BiInAu10 in C2, No. 5, -1.5% biaxial strain parallel to (100) by DFT-PBE => density of states within about 0.4 eV of the Fermi level 0.289 states/eV per atom, energy relative to the unstrained cell 4.245 meV/atom, mean in-plane stress, positive in tension -2.446 GPa
BiTl in P4/mmm, No. 123 by DFT-PBEsol => density of states within about 0.4 eV of the Fermi level 0.504 states/eV per atom
Mo2AgTe4 in Fd-3m, on the lattice of Cr2AgTe4 by DFT-PBE => density of states within about 0.4 eV of the Fermi level 0.638 states/eV per atom, spin polarisation near the Fermi level 23.03 %, largest spin moment on one atom 2.039 μB
Li9Ge4 in P6_3/mmc, No. 194 by DFT-PBE => density of states within about 0.4 eV of the Fermi level 0.206 states/eV per atom
HfTi4Se10 in P-3m1, +2.4% biaxial strain in the (0001) plane, other dimensions held by PBE+D3(BJ) => density of states within about 0.4 eV of the Fermi level 0.294 states/eV per atom, energy relative to the unstrained cell 9.883 meV/atom, mean in-plane stress, positive in tension 3.118 GPa
FeSr2O3Cl in P4/nmm, No. 129, in the ferromagnetic phase by DFT-PBEsol (remark: doubtful) => density of states within about 0.4 eV of the Fermi level 0.281 states/eV per atom, spin polarisation near the Fermi level -57.49 %
hessite (Ag2Te), -0.8% biaxial strain parallel to (010) by DFT (r2SCAN) (remark: doubtful) => density of states within about 0.4 eV of the Fermi level 0.039 states/eV per atom
VO2 in P2_1/c, No. 14 by DFT-PBE => density of states within about 0.4 eV of the Fermi level 0.375 states/eV per atom, spin polarisation near the Fermi level 97.51 %, largest spin moment on one atom 1.177 μB